r²SCAN+rVV10 predicts that ordered Hg0.25Zn0.75S [P-43m, cubic] has a mean atomic volume of 20.8 Å³/atom.

HSE06 with spin-orbit coupling where it matters, over all directions gives In6O13Ra4 [Iba2, orthorhombic] an electron effective mass of 0.26 mₑ.